Al3As2Sb (I-4m2) by r²SCAN => energy of formation -0.5 eV/atom